DFT results

Compound; Functional; Remark; Vacancy-mediated migration barrier of substitutional Ir on Rh sites along [001], as an Ir–vacancy pair [eV]
Ir diffusion along the Σ5 (210)[001] symmetric tilt grain boundary in fcc Rh; GGA-PBEsol; "the same calculation in r2SCAN missed its lab check; may depend on the cell's width"; 1.37